RbLu2CuSe3S in Cmcm; r²SCAN; enthalpy of formation -1.72 eV atom⁻¹
monoclinic Cl₆CsNaV in No. 5; r2SCAN+U+rVV10; magnetic moment at the V site 0.97 Bohr magnetons
Co2Sn3 in C2/c; r²SCAN; G 45.1 GPa; Young's modulus of elasticity 116 GPa; Poisson's ratio ν 0.29; density 8.29 g/cm^3; modulus of hydrostatic compression 88.1 GPa; elastic anisotropy index Aᵁ 1.5
Ce2AsTe3 in P-4m2; r2SCAN+rVV10; size of the spin moment per cerium atom with spin-orbit interaction included 0.95 Bohr magnetons
TlPd3O4 in Fm-3m; r²SCAN; Pugh's ductility index (B/G) 3.90; longitudinal wave velocity 4.97 km/s; speed of sound (transverse waves) 2.17 km/s; average elastic wave velocity vm 2.45 km/s; θ_Debye 304 K; minimal lattice thermal conductivity (k_min) 0.90 W m-1 K-1
RbLi2H3 in I4/mmm; r²SCAN; 4p-projected electron count per Rb site in the occupied bands 6.0; occupied Rb 4p band center relative to the valence band maximum -11.22 eV; 1s-projected electron count per H site in the occupied bands 1.6; occupied H 1s band center relative to the valence band maximum -2.24 eV
Ca10AlTi8NbSi10O50 in P-1; HSE; calculated electronic band gap Eg with SOC included 4.59 eV
Zn3TeO6 in P21/c; r²SCAN; 2p-projected electron count per O site in the occupied bands 5.2; occupied O 2p band center relative to the valence band maximum -2.79 eV
monoclinic As₂BaO₈Zr in No. 12; r²SCAN; hole effective mass along [010] 2.2 mₑ; hole effective mass at 19° from [10−1] 3.7 mₑ; hole effective mass at 14° from [101] 42 mₑ
triclinic C₂H₄CuN₈O₂ in No. 2; r2SCAN+rVV10; enthalpy of formation -0.14 eV atom⁻¹
tetragonal Cr₂CuNi₉ in No. 123; r²SCAN; Cu quadrupolar coupling constant CQ (absolute value) 2.69 MHz; frequency of the uppermost Cu NQR line 1.35 MHz
tetragonal InLa₁₂Y₃ in No. 123; r²SCAN; volume scaling exponent of the magnetic moment 1.31; modulus of hydrostatic compression 28.3 GPa